Relaxed structures from a DFT study of the Mo adatom on Mo/Si-terminated C11b MoSi2(110)

They can include metastable forms and reference structures, such as a clean host or a free molecule. Learned potentials proposed many of the starting structures, and made any amorphous part.

The clean face (5 Mo and 10 Si atoms), relaxed in r2SCAN with the first 6 atoms held:
15
Lattice="4.5174 0 0 2.248 3.9183 0 0 0 24" pbc="T T F"
Mo 0 0 6.5
Si 2.268 1.314 6.5
Si 4.497 2.604 6.5
Si 1.114 0.645 8.764
Mo 3.383 1.959 8.764
Si 5.651 3.273 8.764
Mo 0 0 11.016
Si 2.262 1.31 11.031
Si 4.503 2.608 11.031
Si 1.112 0.644 13.312
Mo 3.383 1.959 13.265
Si 5.654 3.275 13.312
Mo 0 0 15.458
Si 2.285 1.324 15.549
Si 4.48 2.595 15.549

A slab (40 Mo and 80 Si atoms), relaxed in r2SCAN with the first 48 atoms held:
120
Lattice="2.2267 11.7548 0 -11.304 3.9183 0 0 0 24" pbc="T T F"
Mo 0 0 6.5
Si -2.249 1.314 6.5
Si -4.538 2.604 6.5
Si -0.02 2.604 6.5
Mo -6.787 3.918 6.5
Mo -2.269 3.918 6.5
Si -9.036 5.232 6.5
Si -4.518 5.232 6.5
Si -0.001 5.232 6.5
Si -6.807 6.523 6.5
Si -2.29 6.523 6.5
Mo -9.056 7.837 6.5
Mo -4.539 7.837 6.5
Mo -0.021 7.837 6.5
Si -6.788 9.15 6.5
Si -2.27 9.15 6.5
Si -9.076 10.441 6.5
Si -4.559 10.441 6.5
Si -0.042 10.441 6.5
Mo -6.808 11.755 6.5
Mo -2.291 11.755 6.5
Si -9.057 13.069 6.5
Si -4.54 13.069 6.5
Si -6.828 14.359 6.5
Mo -5.652 1.959 8.764
Mo -1.135 1.959 8.764
Si -7.901 3.273 8.764
Si -3.384 3.273 8.764
Si -10.19 4.564 8.764
Si -5.672 4.564 8.764
Si -1.155 4.564 8.764
Mo -7.921 5.877 8.764
Mo -3.404 5.877 8.764
Mo 1.113 5.877 8.764
Si -10.17 7.191 8.764
Si -5.653 7.191 8.764
Si -1.136 7.191 8.764
Si -7.942 8.482 8.764
Si -3.424 8.482 8.764
Si 1.093 8.482 8.764
Mo -5.673 9.796 8.764
Mo -1.156 9.796 8.764
Si -7.922 11.11 8.764
Si -3.405 11.109 8.764
Si 1.112 11.11 8.764
Si -5.694 12.4 8.764
Si -1.176 12.4 8.764
Mo -7.943 13.714 8.764
Mo 0 0 11.015
Si -2.255 1.31 11.03
Si -4.532 2.608 11.03
Si -0.015 2.608 11.03
Mo -6.787 3.918 11.015
Mo -2.269 3.918 11.015
Si -9.041 5.229 11.03
Si -4.524 5.229 11.03
Si -0.007 5.229 11.03
Si -6.801 6.526 11.03
Si -2.284 6.526 11.03
Mo -9.056 7.837 11.015
Mo -4.539 7.837 11.015
Mo -0.021 7.837 11.015
Si -6.793 9.147 11.03
Si -2.276 9.147 11.03
Si -9.071 10.444 11.03
Si -4.553 10.444 11.03
Si -0.036 10.444 11.03
Mo -6.808 11.755 11.015
Mo -2.291 11.755 11.015
Si -9.063 13.065 11.03
Si -4.545 13.065 11.03
Si -6.823 14.363 11.03
Mo -5.652 1.959 13.263
Mo -1.135 1.959 13.263
Si -7.898 3.275 13.311
Si -3.381 3.275 13.311
Si -10.193 4.562 13.311
Si -5.675 4.562 13.311
Si -1.158 4.562 13.311
Mo -7.921 5.877 13.263
Mo -3.404 5.877 13.263
Mo 1.113 5.877 13.263
Si -10.167 7.193 13.311
Si -5.65 7.193 13.311
Si -1.133 7.193 13.311
Si -7.945 8.48 13.311
Si -3.428 8.48 13.311
Si 1.09 8.48 13.311
Mo -5.673 9.796 13.263
Mo -1.156 9.796 13.263
Si -7.919 11.111 13.311
Si -3.402 11.111 13.311
Si 1.115 11.111 13.311
Si -5.697 12.398 13.311
Si -1.18 12.398 13.311
Mo -7.943 13.714 13.263
Mo 0 0 15.456
Si -2.232 1.324 15.548
Si -4.555 2.595 15.548
Si -0.038 2.595 15.548
Mo -6.787 3.918 15.456
Mo -2.269 3.918 15.456
Si -9.018 5.242 15.548
Si -4.501 5.242 15.548
Si 0.016 5.242 15.548
Si -6.824 6.513 15.548
Si -2.307 6.513 15.548
Mo -9.056 7.837 15.456
Mo -4.539 7.837 15.456
Mo -0.021 7.837 15.456
Si -6.77 9.16 15.548
Si -2.253 9.16 15.548
Si -9.094 10.431 15.548
Si -4.576 10.431 15.548
Si -0.059 10.431 15.548
Mo -6.808 11.755 15.456
Mo -2.291 11.755 15.456
Si -9.04 13.079 15.548
Si -4.522 13.079 15.548
Si -6.846 14.349 15.548

A slab (41 Mo and 80 Si atoms), relaxed in r2SCAN with the first 48 atoms held:
121
Lattice="2.2267 11.7548 0 -11.304 3.9183 0 0 0 24" pbc="T T F"
Mo 0 0 6.5
Si -2.249 1.314 6.5
Si -4.538 2.604 6.5
Si -0.02 2.604 6.5
Mo -6.787 3.918 6.5
Mo -2.269 3.918 6.5
Si -9.036 5.232 6.5
Si -4.518 5.232 6.5
Si -0.001 5.232 6.5
Si -6.807 6.523 6.5
Si -2.29 6.523 6.5
Mo -9.056 7.837 6.5
Mo -4.539 7.837 6.5
Mo -0.021 7.837 6.5
Si -6.788 9.15 6.5
Si -2.27 9.15 6.5
Si -9.076 10.441 6.5
Si -4.559 10.441 6.5
Si -0.042 10.441 6.5
Mo -6.808 11.755 6.5
Mo -2.291 11.755 6.5
Si -9.057 13.069 6.5
Si -4.54 13.069 6.5
Si -6.828 14.359 6.5
Mo -5.652 1.959 8.764
Mo -1.135 1.959 8.764
Si -7.901 3.273 8.764
Si -3.384 3.273 8.764
Si -10.19 4.564 8.764
Si -5.672 4.564 8.764
Si -1.155 4.564 8.764
Mo -7.921 5.877 8.764
Mo -3.404 5.877 8.764
Mo 1.113 5.877 8.764
Si -10.17 7.191 8.764
Si -5.653 7.191 8.764
Si -1.136 7.191 8.764
Si -7.942 8.482 8.764
Si -3.424 8.482 8.764
Si 1.093 8.482 8.764
Mo -5.673 9.796 8.764
Mo -1.156 9.796 8.764
Si -7.922 11.11 8.764
Si -3.405 11.109 8.764
Si 1.112 11.11 8.764
Si -5.694 12.4 8.764
Si -1.176 12.4 8.764
Mo -7.943 13.714 8.764
Mo 0 0.006 11.02
Si -2.249 1.311 11.036
Si -4.528 2.604 11.015
Si -0.015 2.606 11.043
Mo -6.787 3.916 11.009
Mo -2.265 3.916 11.008
Si -4.527 5.23 11.018
Si -0.001 5.229 11.038
Si -6.806 6.525 11.038
Si -2.28 6.529 11.018
Mo -9.055 7.836 11.029
Mo -4.545 7.843 11.011
Mo -0.02 7.84 11.008
Si -6.795 9.146 11.049
Si -2.278 9.148 11.023
Si -9.071 10.445 11.038
Si -4.56 10.44 11.02
Si -0.03 10.448 11.028
Mo -6.806 11.748 11.015
Mo -2.289 11.752 11.01
Si -9.063 13.067 11.032
Si -4.549 13.058 11.02
Si -6.828 14.365 11.029
Si -9.041 5.231 11.052
Mo -3.404 5.88 13.221
Mo -1.158 9.797 13.248
Mo -3.421 13.695 13.23
Mo -1.137 1.96 13.299
Si -7.889 3.253 13.296
Si -3.396 3.277 13.278
Si -5.662 4.554 13.276
Si -1.17 4.578 13.302
Mo -7.922 5.863 13.286
Mo 1.101 5.885 13.272
Si -10.173 7.189 13.337
Si -5.666 7.183 13.334
Si -1.142 7.203 13.3
Si -7.948 8.483 13.349
Si -3.416 8.479 13.283
Si 1.093 8.485 13.306
Mo -5.686 9.786 13.304
Si -7.936 11.107 13.336
Si -3.414 11.098 13.309
Si 1.117 11.113 13.324
Si -5.691 12.403 13.292
Si -1.177 12.393 13.303
Mo -7.948 13.723 13.254
Si -10.192 4.561 13.361
Mo -6.72 3.885 15.418
Mo -2.351 3.945 15.423
Mo -4.537 7.845 15.447
Mo -0.024 7.849 15.444
Mo -2.292 11.732 15.444
Si -4.525 2.546 15.497
Mo -11.276 3.916 15.531
Si -4.543 5.286 15.473
Si -2.311 6.511 15.51
Mo -9.09 7.812 15.524
Si -2.27 9.162 15.516
Si -0.044 10.435 15.517
Mo -6.812 11.748 15.454
Si -9.049 13.082 15.526
Si -4.508 13.055 15.518
Si -6.806 14.308 15.532
Si -2.281 1.336 15.58
Si -0.221 2.756 15.62
Si -8.857 5.075 15.585
Si -0.023 5.277 15.551
Si -6.783 6.499 15.687
Mo -6.807 9.134 15.699
Si -9.098 10.427 15.657
Si -4.571 10.443 15.7
Si -10.189 5.844 17.252

A slab (41 Mo and 80 Si atoms), relaxed in r2SCAN with the first 48 atoms held:
121
Lattice="2.2267 11.7548 0 -11.304 3.9183 0 0 0 24" pbc="T T F"
Mo 0 0 6.5
Si -2.249 1.314 6.5
Si -4.538 2.604 6.5
Si -0.02 2.604 6.5
Mo -6.787 3.918 6.5
Mo -2.269 3.918 6.5
Si -9.036 5.232 6.5
Si -4.518 5.232 6.5
Si -0.001 5.232 6.5
Si -6.807 6.523 6.5
Si -2.29 6.523 6.5
Mo -9.056 7.837 6.5
Mo -4.539 7.837 6.5
Mo -0.021 7.837 6.5
Si -6.788 9.15 6.5
Si -2.27 9.15 6.5
Si -9.076 10.441 6.5
Si -4.559 10.441 6.5
Si -0.042 10.441 6.5
Mo -6.808 11.755 6.5
Mo -2.291 11.755 6.5
Si -9.057 13.069 6.5
Si -4.54 13.069 6.5
Si -6.828 14.359 6.5
Mo -5.652 1.959 8.764
Mo -1.135 1.959 8.764
Si -7.901 3.273 8.764
Si -3.384 3.273 8.764
Si -10.19 4.564 8.764
Si -5.672 4.564 8.764
Si -1.155 4.564 8.764
Mo -7.921 5.877 8.764
Mo -3.404 5.877 8.764
Mo 1.113 5.877 8.764
Si -10.17 7.191 8.764
Si -5.653 7.191 8.764
Si -1.136 7.191 8.764
Si -7.942 8.482 8.764
Si -3.424 8.482 8.764
Si 1.093 8.482 8.764
Mo -5.673 9.796 8.764
Mo -1.156 9.796 8.764
Si -7.922 11.11 8.764
Si -3.405 11.109 8.764
Si 1.112 11.11 8.764
Si -5.694 12.4 8.764
Si -1.176 12.4 8.764
Mo -7.943 13.714 8.764
Mo 0.002 0.004 11.011
Si -2.255 1.309 11.025
Si -4.53 2.607 11.025
Si -0.011 2.609 11.031
Mo -6.786 3.919 11.015
Mo -2.267 3.917 11.011
Si -9.034 5.232 11.045
Si -4.525 5.23 11.034
Si -0.006 5.231 11.03
Si -6.804 6.524 11.045
Si -2.284 6.526 11.029
Mo -9.05 7.838 11.023
Mo -4.544 7.836 11.014
Mo -0.022 7.838 11.01
Si -6.79 9.146 11.045
Si -2.276 9.146 11.024
Si -9.07 10.443 11.032
Si -4.558 10.442 11.032
Si -0.036 10.445 11.026
Mo -2.292 11.75 11.009
Mo -6.81 11.755 11.013
Si -9.064 13.066 11.027
Si -4.546 13.062 11.025
Si -6.823 14.365 11.027
Mo -3.419 13.7 13.244
Mo -1.134 1.956 13.255
Si -7.894 3.266 13.303
Si -3.377 3.26 13.3
Si -10.189 4.567 13.313
Si -5.667 4.55 13.314
Si -1.152 4.56 13.302
Mo -7.917 5.874 13.302
Mo -3.39 5.862 13.258
Mo 1.111 5.881 13.262
Si -10.162 7.199 13.321
Si -5.656 7.178 13.339
Si -1.139 7.185 13.317
Si -7.942 8.476 13.335
Si -3.418 8.477 13.266
Si 1.083 8.487 13.304
Mo -5.669 9.797 13.286
Mo -1.16 9.794 13.259
Si -7.93 11.132 13.311
Si -3.411 11.103 13.312
Si 1.111 11.114 13.299
Si -5.697 12.405 13.298
Si -1.182 12.391 13.3
Mo -7.951 13.73 13.251
Mo -0.02 0.017 15.448
Mo -2.257 3.902 15.442
Mo -0.039 7.842 15.449
Mo -2.295 11.731 15.447
Mo -6.817 11.832 15.449
Si -2.25 1.31 15.529
Si -4.547 2.566 15.532
Si -0.029 2.609 15.524
Mo -6.768 3.851 15.452
Si 0.01 5.224 15.54
Mo -4.591 7.814 15.503
Mo -9.04 7.859 15.494
Si -2.283 9.134 15.54
Si -6.95 9.386 15.536
Si -0.062 10.424 15.542
Si -4.516 13.033 15.522
Si -9.053 13.1 15.537
Si -6.859 14.397 15.532
Si -9.057 5.216 15.59
Si -4.468 5.192 15.555
Si -2.331 6.508 15.579
Si -4.573 10.417 15.614
Si -9.162 10.471 15.573
Si -6.86 6.3 15.75
Mo -6.217 8.001 17.244

A slab (41 Mo and 80 Si atoms), relaxed in r2SCAN with the first 48 atoms held:
121
Lattice="2.2267 11.7548 0 -11.304 3.9183 0 0 0 24" pbc="T T F"
Mo 0 0 6.5
Si -2.249 1.314 6.5
Si -4.538 2.604 6.5
Si -0.02 2.604 6.5
Mo -6.787 3.918 6.5
Mo -2.269 3.918 6.5
Si -9.036 5.232 6.5
Si -4.518 5.232 6.5
Si -0.001 5.232 6.5
Si -6.807 6.523 6.5
Si -2.29 6.523 6.5
Mo -9.056 7.837 6.5
Mo -4.539 7.837 6.5
Mo -0.021 7.837 6.5
Si -6.788 9.15 6.5
Si -2.27 9.15 6.5
Si -9.076 10.441 6.5
Si -4.559 10.441 6.5
Si -0.042 10.441 6.5
Mo -6.808 11.755 6.5
Mo -2.291 11.755 6.5
Si -9.057 13.069 6.5
Si -4.54 13.069 6.5
Si -6.828 14.359 6.5
Mo -5.652 1.959 8.764
Mo -1.135 1.959 8.764
Si -7.901 3.273 8.764
Si -3.384 3.273 8.764
Si -10.19 4.564 8.764
Si -5.672 4.564 8.764
Si -1.155 4.564 8.764
Mo -7.921 5.877 8.764
Mo -3.404 5.877 8.764
Mo 1.113 5.877 8.764
Si -10.17 7.191 8.764
Si -5.653 7.191 8.764
Si -1.136 7.191 8.764
Si -7.942 8.482 8.764
Si -3.424 8.482 8.764
Si 1.093 8.482 8.764
Mo -5.673 9.796 8.764
Mo -1.156 9.796 8.764
Si -7.922 11.11 8.764
Si -3.405 11.109 8.764
Si 1.112 11.11 8.764
Si -5.694 12.4 8.764
Si -1.176 12.4 8.764
Mo -7.943 13.714 8.764
Mo 0.001 0.002 11.013
Si -2.256 1.313 11.029
Si -4.533 2.612 11.036
Si -0.01 2.607 11.034
Mo -6.786 3.917 11.014
Mo -2.269 3.916 11.012
Si -9.033 5.231 11.05
Si -4.523 5.229 11.029
Si -0.005 5.226 11.027
Si -6.807 6.52 11.05
Si -2.282 6.526 11.025
Mo -9.055 7.834 11.02
Mo -4.541 7.837 11.013
Mo -0.022 7.838 11.005
Si -6.795 9.142 11.034
Si -2.277 9.148 11.024
Si -9.069 10.441 11.027
Si -4.554 10.447 11.029
Si -0.036 10.446 11.024
Mo -6.806 11.753 11.012
Mo -2.293 11.759 11.017
Si -9.064 13.063 11.025
Si -4.548 13.068 11.036
Si -6.823 14.362 11.029
Mo -3.391 5.881 13.249
Mo 1.111 5.881 13.248
Mo -7.953 13.705 13.249
Mo -5.655 1.964 13.275
Mo -1.134 1.955 13.261
Si -7.916 3.273 13.306
Si -3.388 3.273 13.321
Si -10.194 4.553 13.317
Si -5.665 4.576 13.306
Si -1.152 4.559 13.298
Mo -7.913 5.863 13.305
Si -10.161 7.19 13.332
Si -5.642 7.19 13.316
Si -1.128 7.19 13.302
Si -7.945 8.473 13.332
Si -3.416 8.485 13.29
Si 1.09 8.475 13.302
Mo -5.67 9.793 13.261
Mo -1.155 9.794 13.252
Si -7.92 11.105 13.298
Si -3.405 11.111 13.309
Si 1.106 11.104 13.29
Si -5.692 12.404 13.321
Si -1.177 12.401 13.309
Mo -2.264 3.928 15.445
Mo -4.502 7.844 15.441
Mo 2.202 11.726 15.441
Mo -6.819 11.755 15.445
Mo -2.291 11.755 15.449
Si -2.239 1.328 15.547
Mo -6.8 3.94 15.534
Si -4.48 5.24 15.549
Si 0.022 5.236 15.519
Si -2.294 6.508 15.536
Mo -9.055 7.834 15.492
Mo -0.013 7.822 15.452
Si -2.235 9.164 15.538
Si -9.092 10.423 15.519
Si -4.576 10.439 15.547
Si -0.071 10.417 15.538
Si -9.042 13.065 15.536
Si -6.854 14.33 15.548
Si -4.568 2.594 15.59
Si -0.075 2.601 15.56
Si -6.757 9.196 15.56
Si -4.515 13.089 15.591
Si -9.227 5.239 15.656
Si -6.718 6.693 15.655
Mo -7.577 5.284 17.342

A slab (41 Mo and 80 Si atoms), relaxed in r2SCAN with the first 48 atoms held:
121
Lattice="2.2267 11.7548 0 -11.304 3.9183 0 0 0 24" pbc="T T F"
Mo 0 0 6.5
Si -2.249 1.314 6.5
Si -4.538 2.604 6.5
Si -0.02 2.604 6.5
Mo -6.787 3.918 6.5
Mo -2.269 3.918 6.5
Si -9.036 5.232 6.5
Si -4.518 5.232 6.5
Si -0.001 5.232 6.5
Si -6.807 6.523 6.5
Si -2.29 6.523 6.5
Mo -9.056 7.837 6.5
Mo -4.539 7.837 6.5
Mo -0.021 7.837 6.5
Si -6.788 9.15 6.5
Si -2.27 9.15 6.5
Si -9.076 10.441 6.5
Si -4.559 10.441 6.5
Si -0.042 10.441 6.5
Mo -6.808 11.755 6.5
Mo -2.291 11.755 6.5
Si -9.057 13.069 6.5
Si -4.54 13.069 6.5
Si -6.828 14.359 6.5
Mo -5.652 1.959 8.764
Mo -1.135 1.959 8.764
Si -7.901 3.273 8.764
Si -3.384 3.273 8.764
Si -10.19 4.564 8.764
Si -5.672 4.564 8.764
Si -1.155 4.564 8.764
Mo -7.921 5.877 8.764
Mo -3.404 5.877 8.764
Mo 1.113 5.877 8.764
Si -10.17 7.191 8.764
Si -5.653 7.191 8.764
Si -1.136 7.191 8.764
Si -7.942 8.482 8.764
Si -3.424 8.482 8.764
Si 1.093 8.482 8.764
Mo -5.673 9.796 8.764
Mo -1.156 9.796 8.764
Si -7.922 11.11 8.764
Si -3.405 11.109 8.764
Si 1.112 11.11 8.764
Si -5.694 12.4 8.764
Si -1.176 12.4 8.764
Mo -7.943 13.714 8.764
Mo 0.001 0.005 11.009
Si -2.255 1.31 11.026
Si -4.53 2.606 11.027
Si -0.014 2.609 11.024
Mo -6.784 3.918 11.013
Mo -2.268 3.917 11.01
Si -9.036 5.231 11.032
Si -4.524 5.23 11.032
Si -0.007 5.229 11.029
Si -6.804 6.527 11.045
Si -2.285 6.523 11.03
Mo -9.05 7.837 11.014
Mo -4.544 7.836 11.023
Mo -0.023 7.838 11.011
Si -6.79 9.149 11.045
Si -2.28 9.145 11.031
Si -9.069 10.443 11.034
Si -4.56 10.441 11.045
Si -0.036 10.446 11.025
Mo -6.809 11.754 11.015
Mo -2.292 11.75 11.011
Si -9.064 13.066 11.025
Si -4.545 13.062 11.027
Si -6.822 14.366 11.025
Mo -7.949 13.728 13.244
Mo -1.13 1.961 13.259
Si -7.897 3.268 13.298
Si -3.373 3.268 13.304
Si -5.664 4.541 13.311
Si -10.183 4.57 13.312
Si -1.151 4.57 13.317
Mo -7.925 5.876 13.286
Mo -3.402 5.873 13.262
Mo 1.1 5.893 13.258
Si -10.176 7.196 13.266
Si -5.652 7.197 13.335
Si -1.138 7.195 13.302
Si -7.939 8.495 13.339
Si -3.433 8.475 13.321
Si 1.087 8.495 13.3
Mo -5.677 9.799 13.303
Mo -1.156 9.799 13.255
Si -7.928 11.123 13.314
Si -3.406 11.106 13.313
Si 1.119 11.118 13.3
Si -5.7 12.407 13.303
Si -1.175 12.396 13.299
Mo -3.417 13.698 13.251
Mo 0.005 0.024 15.447
Mo -6.778 3.842 15.449
Mo -2.252 3.913 15.449
Mo -0.033 7.852 15.442
Mo -2.27 11.738 15.448
Si -2.227 1.331 15.542
Si -4.541 2.574 15.537
Si -0.006 2.621 15.54
Si -6.644 6.288 15.534
Si -2.3 6.531 15.54
Mo -4.554 7.814 15.494
Mo -9.004 7.859 15.503
Si -2.261 9.146 15.524
Si -0.04 10.445 15.529
Mo -6.826 11.822 15.452
Si -4.509 13.031 15.532
Si -9.047 13.107 15.532
Si -6.852 14.394 15.522
Si -4.432 5.202 15.574
Si 0.041 5.247 15.579
Si -9.021 5.256 15.615
Si -9.127 10.481 15.555
Si -4.537 10.457 15.59
Si -6.734 9.373 15.75
Mo -7.378 7.671 17.243
